With PBEsol+DMFT, we obtain for a substitutional zirconium impurity at the tantalum site (Zr_Ta) in Heusler TaCo2Al (1 in 8) a largest lasting moment of a d shell in the paramagnet of 0.517 μB and a largest instantaneous moment of a d shell of 1.463 μB.
Calculations on Mn7FeAl8 (space group #227) (far pair) with SOGGA11 (remark: doubtful: it includes the strain energy of another functional's geometry) yield an interaction energy of the pair (negative for attraction) of 0.161 eV.